DFT results

[N12-SX] BeHg2Zn2Se5 [I-4m2], +1.2% uniaxial strain along [100]: calculated band gap = 1.3 eV
[PBEsol] monoclinic Li2CaThTe4 [P2/m, #10] (remark: doubtful): average high-frequency dielectric constant = 8.309, zero-frequency electronic refractive index (directional average) = 2.882
[PBEsol] monoclinic In2Ga2AsSb3 [Pm, #6]: cell volume per atom = 30 Å³/atom
[PBEsol] rhombohedral In3GaP2Sb2 [R3m, #160] (remark: without LO-TO splitting): highest phonon wavenumber at q = 0 (without LO–TO splitting) = 335 1/cm